r2SCAN+rVV10 predicts that ordered Cd0.75Hg0.25S [Pm-3m] (remark: doubtful: the cell and its end members may not have kept one structure) has a ΔH_mix relative to CdS (Fm-3m) and HgS (Fm-3m) of 5.465 meV per atom.